Calculated properties

A random distribution of H on the N sublattice of TaN (tantalum mononitride) (space group P6̄m2) (5.9 defects per 100 lattice sites, i.e. 12% of the N sublattice) was studied in GGA-PBEsol, where its rms displacement u_rms of atoms from their lattice sites equals 0.16 angstrom and its largest principal strain against the perfect crystal at equal volume (in any cell, uncertain by up to 2 points) equals 0.3 %. Antisite mixing between the sublattices of AuAl (space group P2₁/m) (degree of long-range order η = 0.00, 1 for perfect order, 0 for a random alloy) was studied in GGA-PBEsol (remark: the perfect host distorts too; the lattice partly rebuilt itself on relaxing; a cell changed shape, which a film might not allow; not fully relaxed), where its rms displacement u_rms of atoms from their lattice sites equals 1.13 angstrom and its largest principal strain against the perfect crystal at equal volume (in any cell, uncertain by up to 2 points) equals 14.6 %. Randomly placed Al vacancies in Os2Al3 (space group I4/mmm) (6.0 per 100 lattice sites, or 10% of the Al sites) was studied in GGA-PBEsol, where its rms displacement u_rms of atoms from their lattice sites equals 0.15 angstrom and its largest principal strain against the perfect crystal at equal volume (in any cell, uncertain by up to 2 points) equals 0.9 %. A random distribution of B on the C sublattice of WC (tungsten monocarbide) (space group P6̄m2) (11.8 defects per 100 lattice sites, i.e. 24% of the C sublattice) was studied in GGA-PBEsol, where its rms displacement u_rms of atoms from their lattice sites equals 0.02 angstrom and its largest principal strain against the perfect crystal at equal volume (in any cell, uncertain by up to 2 points) equals 0.4 %. Within GGA-PBEsol, O atoms randomly occupying interstitial sites in Ti (titanium) (space group P6₃/mmc) (N_defects/N_sites = 12.0/100) is found to have an rms displacement u_rms of atoms from their lattice sites of 0.04 angstrom, a largest principal strain against the perfect crystal at equal volume (in any cell, uncertain by up to 2 points) of 0.4 % and a mean coordination number (CN) of an interstitial with Ti atoms of 6. Within GGA-PBEsol, antisite mixing between the sublattices of Ni₂Al₃ (space group P3̄m1) (degree of long-range order η = 0.00, 1 for perfect order, 0 for a random alloy) (remark: the lattice partly rebuilt itself on relaxing; a cell changed shape, which a film might not allow) is found to have an rms displacement u_rms of atoms from their lattice sites of 1.17 angstrom and a largest principal strain against the perfect crystal at equal volume (in any cell, uncertain by up to 2 points) of 3.9 %. A random distribution of H on the N sublattice of W₂N (ditungsten nitride) (space group I4₁/amd) (12.0 defects per 100 lattice sites, i.e. 36% of the N sublattice) was studied in GGA-PBEsol, where its rms displacement u_rms of atoms from their lattice sites equals 0.08 angstrom and its largest principal strain against the perfect crystal at equal volume (in any cell, uncertain by up to 2 points) equals 2.1 %. A random distribution of Cu on the Al sublattice of Cu₃Al (space group Pmmn) (6.2 defects per 100 lattice sites, i.e. 25% of the Al sublattice) was studied in GGA-PBEsol, where its rms displacement u_rms of atoms from their lattice sites equals 0.02 angstrom and its largest principal strain against the perfect crystal at equal volume (in any cell, uncertain by up to 2 points) equals 0.4 %. Within GGA-PBEsol, Ir lattice sites left vacant at random in IrAl (space group Pm3̄m) (2.8 defects per 100 lattice sites, i.e. 6% of the Ir sublattice) is found to have an rms displacement u_rms of atoms from their lattice sites of 0.06 angstrom and a largest principal strain against the perfect crystal at equal volume (in any cell, uncertain by up to 2 points) of 0.2 %. A random distribution of B on the Si sublattice of MoSi₂ (moly disilicide) (space group I4/mmm) (5.8 defects per 100 lattice sites, i.e. 9% of the Si sublattice) was studied in GGA-PBEsol, where its rms displacement u_rms of atoms from their lattice sites equals 0.07 angstrom and its largest principal strain against the perfect crystal at equal volume (in any cell, uncertain by up to 2 points) equals 0.7 %. O atoms randomly occupying interstitial sites in WSi₂ (tungsten silicide) (space group I4/mmm) (N_defects/N_sites = 12.2/100) was studied in GGA-PBEsol, where its rms displacement u_rms of atoms from their lattice sites equals 0.24 angstrom, its largest principal strain against the perfect crystal at equal volume (in any cell, uncertain by up to 2 points) equals 2.6 %, its mean coordination number (CN) of an interstitial with Si atoms equals 2.2 and its mean coordination number (CN) of an interstitial with W atoms equals 1.9. Antisite mixing between the sublattices of Al₃Ir (space group P6₃/mmc) (degree of long-range order η = 0.00, 1 for perfect order, 0 for a random alloy) was studied in GGA-PBEsol (remark: the perfect host distorts too; the lattice partly rebuilt itself on relaxing; a cell changed shape, which a film might not allow; not fully relaxed), where its rms displacement u_rms of atoms from their lattice sites equals 1.06 angstrom and its largest principal strain against the perfect crystal at equal volume (in any cell, uncertain by up to 2 points) equals 3.9 %. C atoms randomly occupying interstitial sites in NiSi (nickel monosilicide) (space group Pnma) (6.2 defects/100 lattice sites, MLIP-chosen starting site) was studied in GGA-PBEsol (remark: the interstitials may not be on their most stable site; many defects may have changed form on relaxing; a cell changed shape, which a film might not allow), where its rms displacement u_rms of atoms from their lattice sites equals 0.36 angstrom, its largest principal strain against the perfect crystal at equal volume (in any cell, uncertain by up to 2 points) equals 3.2 %, its mean coordination number (CN) of an interstitial with Si atoms equals 3.4 and its mean coordination number (CN) of an interstitial with Ni atoms equals 2.1. A random distribution of P on the Si sublattice of CoSi₂ (cobalt disilicide) (space group Fm3̄m) (12.1 defects per 100 lattice sites, i.e. 18% of the Si sublattice) was studied in GGA-PBEsol, where its rms displacement u_rms of atoms from their lattice sites equals 0.06 angstrom and its largest principal strain against the perfect crystal at equal volume (in any cell, uncertain by up to 2 points) equals 0.3 %. Within GGA-PBEsol, a random distribution of Si on the Rh sublattice of RhSi (rhodium monosilicide) (space group Pnma) (12.0 defects per 100 lattice sites, i.e. 24% of the Rh sublattice) (remark: a cell changed shape, which a film might not allow) is found to have an rms displacement u_rms of atoms from their lattice sites of 0.27 angstrom and a largest principal strain against the perfect crystal at equal volume (in any cell, uncertain by up to 2 points) of 13.2 %. Pt lattice sites left vacant at random in PtSi (platinum monosilicide) (space group Pnma) (3.0 defects per 100 lattice sites, i.e. 6% of the Pt sublattice) was studied in GGA-PBEsol (remark: the perfect host distorts too; part may come from the host's own distortion), where its rms displacement u_rms of atoms from their lattice sites equals 0.13 angstrom and its largest principal strain against the perfect crystal at equal volume (in any cell, uncertain by up to 2 points) equals 1.6 %.